Calculations on Mo2Cr3C2 (C2/m) (+2.4% uniaxial strain along [100], other dimensions held) with AM05 (remark: doubtful: the average over energy may be far from the value at the Fermi level itself, and can even change the other way) yield a N(E) within ~0.2 eV of EF of 0.712 states/eV per atom.

With SevenNet-0 (machine-learned potential), we obtain for InGaAlSb3 (Cm) (+1.5% uniaxial strain along [001]) an E(ε) − E(0) of 0.723 meV/atom and a tension-positive uniaxial stress of 0.484 GPa.

Calculations on SrMg2Au2Al2 (R-3m) with r2SCAN yield a cell length a of 4.455 angstrom, a unit-cell edge length c of 27.45 angstrom, a crystal density of 6.168 g/cm3 and a mean NN distance of 2.791 angstrom.

Calculations on CoFe2Se4 (C2/m) with PBEsol yield a net spin moment of 0.36 μB per atom.

Calculations on PtReS4 (C2/m) with rev-vdW-DF2 yield a softest optical mode frequency at q = 0 (negative if unstable) of 87.05 cm⁻¹.

Calculations on SnZnTe2 (P3m1) with rev-vdW-DF2 yield an elastic constant C44 of 7.33 GPa and a Poisson's ratio (Hill) of 0.288.

With PBEsol+D3(BJ), we obtain for a sheet of InSe (+0.8% uniaxial strain along a shortest lattice vector) a CBM effective mass of 0.18 m₀.

Calculations on SmCo3B2 (P6/mmm) (-3.6% uniaxial strain along [0001], other dimensions held) with PBEsol yield a net spin moment of 0.81 μB per atom. In experiments on unstrained SmCo3B2 (P6/mmm), the saturation moment per atom is 0.0297 μB.

Calculations on V2CrSi6 (C222) (+3% biaxial strain in the (100) plane) with OFR2 yield a theoretical band gap of 0.00 eV.

Calculations on ZnIn2Se4 (zinc indium selenide) (R3m) (+3% biaxial strain in the (0001) plane) with r²SCAN+D3(BJ) yield an E(ε) − E(0) of 15.05 meV/atom and a half-trace of the in-plane stress tensor (compression negative) of 2.966 GPa.

Calculations on C19H14F6N2 (P-1) (at 0.5 GPa) with r²SCAN+D3(BJ) (remark: doubtful: the cell isn't fully relaxed) yield an orientationally averaged effective hole mass (harmonic average) of 4.232 m₀.

With PBEsol, we obtain for ZrP12 (Fm-3m) a volume of 18.7 Å3/atom.